Q: What does r2SCAN+rVV10 give for MnCa$_2$Te$_3$ (Cmcm)?
A: The sizes of spin moments (with spin-orbit coupling, Mn) is 4.24 μB.

Q: What does r2SCAN+U give for MnBi$_2$TlO$_6$ (P1)?
A: The sizes of spin moments (with spin-orbit coupling, Mn) is 3.35 μB.

Task: estimate the r2SCAN+U result for Mn6TaO12 (R-3).
Answer: sizes of spin moments (with spin-orbit coupling, Mn) 3.31 μB and net spin moment (with spin-orbit coupling) 22.99 μB per formula unit

Q: What does r2SCAN+U give for Ra$_2$NiO$_6$H$_6$ (P2$_1$/c)?
A: The sizes of spin moments (with spin-orbit coupling, Ni) is 1.73 μB.

Task: estimate the r2SCAN+rVV10 result for Np$_2$PaRb$_3$Te$_6$ (C2/m).
Answer: sizes of spin moments (with spin-orbit coupling, Pa) 1.31 μB, sizes of spin moments (with spin-orbit coupling, Np) 3.78 μB and net spin moment (with spin-orbit coupling) 9.66 μB per formula unit

Task: estimate the r2SCAN+rVV10 result for UCe$_3$Rb$_4$S$_8$ (R$\bar{3}$m).
Answer: sizes of spin moments (with spin-orbit coupling, Ce) 1.01 μB, sizes of spin moments (with spin-orbit coupling, U) 2.42 μB and net spin moment (with spin-orbit coupling) 5.85 μB per formula unit

Task: estimate the r2SCAN+rVV10 result for NpAg$_2$Cs$_3$Br$_9$ (P$\bar{3}$m1).
Answer: sizes of spin moments (with spin-orbit coupling, Np) 2.91 μB

Task: estimate the r²SCAN result for Pt$_2$Pd$_4$Mn (P1).
Answer: sizes of spin moments (with spin-orbit coupling, Mn) 4.17 μB and sizes of spin moments (with spin-orbit coupling, Pt) 0.08 μB

Task: estimate the r²SCAN result for MgMn2Au4Al (P4/mmm).
Answer: sizes of spin moments (with spin-orbit coupling, Mn) 4.17 μB

Task: estimate the r²SCAN result for PuNpRa$_2$O$_6$ (Fm$\bar{3}$m).
Answer: sizes of spin moments (with spin-orbit coupling, Np) 2.41 μB and sizes of spin moments (with spin-orbit coupling, Pu) 3.39 μB

Q: What does r2SCAN+U give for NpMo2O6 (P42/mnm)?
A: The sizes of spin moments (with spin-orbit coupling, Np) is 2.16 μB, the sizes of spin moments (with spin-orbit coupling, Mo) is 1.41 μB and the net spin moment (with spin-orbit coupling) is 6.89 μB per formula unit.

Q: What does r²SCAN give for NpNaRbO$_4$ (I4mm)?
A: The sizes of spin moments (with spin-orbit coupling, Np) is 0.86 μB.

Task: estimate the r2SCAN+rVV10 result for NbW2Se4S2 (R3m).
Answer: sizes of spin moments (with spin-orbit coupling, Nb) 0.38 μB

Q: What does r²SCAN give for Rb2KPuF6 (P21/c)?
A: The sizes of spin moments (with spin-orbit coupling, Pu) is 4.21 μB and the net spin moment (with spin-orbit coupling) is 4.86 μB per formula unit.

Task: estimate the r²SCAN result for Ga$_5$PtU (P4/mmm).
Answer: sizes of spin moments (with spin-orbit coupling, U) 2.02 μB

Q: What does r²SCAN give for IrRuSrO$_6$ (P312)?
A: The sizes of spin moments (with spin-orbit coupling, Ru) is 1.24 μB and the sizes of spin moments (with spin-orbit coupling, Ir) is 0.54 μB.

Task: estimate the r2SCAN+U result for NiRa$_2$F$_6$ (I4/mmm).
Answer: sizes of spin moments (with spin-orbit coupling, Ni) 1.72 μB

Q: What does r²SCAN give for EuIr2Ge2 (I4/mmm)?
A: The sizes of spin moments (with spin-orbit coupling, Eu) is 6.72 μB and the net spin moment (with spin-orbit coupling) is 6.89 μB per formula unit.

Q: What does r2SCAN+U give for MnCa$_2$SbO$_6$ (P$\bar{1}$)?
A: The sizes of spin moments (with spin-orbit coupling, Mn) is 3.35 μB and the net spin moment (with spin-orbit coupling) is 4.00 μB per formula unit.

Q: What does r²SCAN give for Co$_2$Zr$_2$Hf$_3$ (C2/m)?
A: The sizes of spin moments (with spin-orbit coupling, Co) is 0.77 μB and the net spin moment (with spin-orbit coupling) is 1.46 μB per formula unit.

Q: What does r²SCAN give for Eu2IrH6 (Fm-3m)?
A: The sizes of spin moments (with spin-orbit coupling, Eu) is 6.77 μB and the net spin moment (with spin-orbit coupling) is 14.11 μB per formula unit.

Q: What does r2SCAN+rVV10 give for CuBiRbBr$_6$ (P1)?
A: The sizes of spin moments (with spin-orbit coupling, Cu) is 0.51 μB.

Task: estimate the r²SCAN result for VCr4Ir5 (P4/mmm).
Answer: sizes of spin moments (with spin-orbit coupling, V) 0.22 μB and sizes of spin moments (with spin-orbit coupling, Cr) 2.62 μB

Q: What does r²SCAN give for RuPtIn2 (P4/mmm)?
A: The sizes of spin moments (with spin-orbit coupling, Ru) is 0.22 μB and the net spin moment (with spin-orbit coupling) is 0.19 μB per formula unit.